First-principles data

When the ZnSe/MgSe heterojunction on a (001) Zn0.5Mg0.5Se substrate is calculated with HSE06 + SOC, the ΔEc (MgSe relative to ZnSe) is 0.468 eV, the ΔEv (ZnSe relative to MgSe) is 0.928 eV, the calculated band gap Eg of ZnSe is 2.15 eV and the calculated band gap Eg of MgSe is 3.54 eV.

When an I4/mmm Sr2ZnN2(001)/Pbca ZnAs(010) junction is calculated with r²SCAN+rVV10, the interfacial work of separation is 0.839 J m⁻², the shortest nearest-neighbor distance across the interface is 1.85 Å and the interfacial dipole energy is -2.50 eV.

When an Im-3m Fe(110)/R-3m CuCrO2(1-102) junction, coincidence cell 2 is calculated with r²SCAN+rVV10, the shortest nearest-neighbor distance across the interface is 2.17 Å and the interfacial dipole energy is 0.937 eV.

We ran DFT-r2SCAN on Cu with Mg in solid solution and found that its change in stacking fault energy per unit solute concentration is -2.79 mJ/m² per at.%, its SFE of the pure metal is 51.1 mJ/m² and its change in crystal volume due to one solute atom is 5.38 Å3.

When the GaAs/Al0.6875In0.3125P heterojunction on a (001) Al0.75Ga0.25As substrate is calculated with HSE06 + SOC, the ΔEc (Al0.6875In0.3125P relative to GaAs) is 0.00663 eV, the ΔEv (GaAs relative to Al0.6875In0.3125P) is 0.781 eV, the calculated band gap Eg of GaAs is 1.28 eV and the calculated band gap Eg of Al0.6875In0.3125P is 2.07 eV.

When a P2_1/m V2O5(001)/P-3m1 CaO2H2(0001) junction is calculated with r²SCAN+rVV10, the interfacial work of separation is 0.260 J m⁻², the shortest nearest-neighbor distance across the interface is 2.36 Å and the interfacial dipole energy is 2.32 eV.

When a Pmc2_1 ScAlN2(010) [wurtzite (10-10)]/P6_3/m Ba4Ta2O9(10-10) junction is calculated with r²SCAN+rVV10, the interfacial work of separation is 0.850 J m⁻², the shortest nearest-neighbor distance across the interface is 2.06 Å and the interfacial dipole energy is 0.811 eV.

When Fm-3m Pt(100) on R-3m CuInO2(11-20) is calculated with r²SCAN+rVV10 (remark: this method failed a lab check: work of separation), the interfacial work of separation is 1.95 J m⁻².

When Im-3m K(110)/Fd-3m Gd2Sn2O7(110) is calculated with r²SCAN+rVV10 with HSE06 band edges (remark: this method failed a lab check: a barrier's change between two metals on one substrate; 4f levels left out), the electron Schottky barrier is 1.14 eV and the hole Schottky barrier is 3.41 eV.

We ran r²SCAN+rVV10 on a P6_3/mmc Ti(10-10)/Cmcm DyCl3(001) junction (remark: this method failed a lab check: work of separation) and found that its interfacial work of separation is 1.00 J m⁻².

When a P6/mmm AlB2(10-12)/Fm-3m TiC(100) junction is calculated with r²SCAN+rVV10, the interfacial work of separation is 2.81 J m⁻², the shortest nearest-neighbor distance across the interface is 1.63 Å and the junction contact potential is -0.680 eV.

When Fm-3m Ag(100) on R-3 CaSnO3(01-12), fit 2 is calculated with r²SCAN+rVV10 with HSE06 band edges (remark: this method failed a lab check: a barrier's change between two metals on one substrate), the electron Schottky barrier is 1.47 eV and the hole Schottky barrier is 3.34 eV.

When F-43m InP(111)A on R-3c Al2O3(0001), fit 2 is calculated with r²SCAN+rVV10, the interfacial work of separation is 1.20 J m⁻², the shortest nearest-neighbor distance across the interface is 2.35 Å and the interfacial dipole energy is 0.886 eV.

We ran r²SCAN+rVV10 on an Im-3m Li(100)/Pm-3m NiAl(111) junction, coincidence cell 4 and found that its interfacial work of separation is 2.42 J m⁻², its shortest nearest-neighbor distance across the interface is 2.40 Å and its junction contact potential is -1.35 eV.

When 1L-MoTeS/1L-MoSeTe is calculated with r²SCAN+rVV10 (remark: unreliable, as it has next to no gap), the areal binding energy is 18.2 meV/Å², the interlayer distance is 3.59 Å and the interface dipole potential step is 0.237 eV.

We ran DFT-r2SCAN on MgNbRu2 [P4/mmm] and found that its ΔEf is -0.3 eV atom⁻¹.